First-principles data

## BaPtAs2O8 (C2/m), Sb substituting for As, 1 in 6
SOGGA results
remark: doubtful: it includes the strain energy of another functional's geometry
substitution energy: 0.7 eV

## orthorhombic Rh2LaP2 (Cmme), Y atom occupying a La lattice site, on 1 of 6 sublattice sites
MACE-MPA-0 (machine-learned potential) results
substitution energy: 0.3 eV

## beta-bismuth orthoniobate, Si atom occupying a Bi lattice site (6-fold site), on 1 of 4 sublattice sites
GGA-PBEsol results
substitution energy: -0.6 eV

## tetragonal V2Se (P4/nmm), Br atom occupying a Se lattice site, on 1 of 8 sublattice sites
PET-MAD-S 1.6 (machine-learned potential) results
remark: doubtful: it includes the strain energy of another functional's geometry
substitution energy: 0.8 eV

## Co2AuS4 (I41/amd), Mn substituting for Au, 1 in 4
r²SCAN+rVV10 results
substitution energy: -2.1 eV

## orthorhombic AlGa5Sb6 (Pmm2), Sn atom occupying a Ga lattice site (site 2 of 3), on 1 of 10 sublattice sites
rVV10 results
remark: doubtful: it includes the strain energy of another functional's geometry
substitution energy: 0.5 eV

## tetragonal Ni2PdFeN (P4/mmm), Zn atom occupying a Fe lattice site, on 1 of 6 sublattice sites
GGA-PBEsol results
substitution energy: 0.0 eV

## tetragonal CaSrGe (P4/nmm), In atom occupying a Ca lattice site, on 1 of 8 sublattice sites
HSE results
remark: doubtful: it includes the strain energy of another functional's geometry
substitution energy: 0.6 eV

## rhombohedral Al2Ti3Hf2C3 (R3m), N atom occupying a C lattice site (next to 6 Hf), on 1 of 12 sublattice sites
SOGGA11 results
remark: doubtful: it includes the strain energy of another functional's geometry
substitution energy: -1.5 eV

## Ti3RuCoCu (P4mm), V substituting for Ti (next to 4 Co, 4 Ru and 6 Ti), 1 in 12
GGA-PBEsol results
substitution energy: 1.0 eV

## monoclinic GaInN2 (Pm), Zn atom occupying an In lattice site (site 2 of 3), on 1 of 6 sublattice sites
vdW-DF3-opt2 results
substitution energy: 1.0 eV

## MnNiF6 (R-3), Mg substituting for Mn, 1 in 4
r²SCAN results
substitution energy: 1.1 eV

## orthorhombic GaAuZr (Pnma), Si atom occupying a Ga lattice site, on 1 of 8 sublattice sites
HSE results
remark: doubtful: it includes the strain energy of another functional's geometry
substitution energy: -0.2 eV

## In3GaAl4P8 (P3m1), B substituting for Al (site 2 of 4), 1 in 12
optB88-vdW results
remark: doubtful: it includes the strain energy of another functional's geometry
substitution energy: 2.3 eV

## tetragonal Al3CuPt2 (P-4m2), Ge atom occupying an Al lattice site (next to 4 Pt), on 1 of 12 sublattice sites
DFT-LDA results
remark: doubtful: it includes the strain energy of another functional's geometry
substitution energy: 0.8 eV

## trigonal Sc2Se (P-3m1), I atom occupying a Se lattice site, on 1 of 9 sublattice sites
r²SCAN results
substitution energy: 2.3 eV